First-principles data

Crystal; Case; Functional; Shortest O_ads–Sn_surf bond distance [Å]; Shortest C_ads–O_surf bond distance [Å]; Largest change in C-O bond length on adsorption [Å]
CO2 adsorbed on bare rutile SnO2(110); coverage 0.78 per nm², intact; r2SCAN+rVV10; 2.06; 1.46; 0.141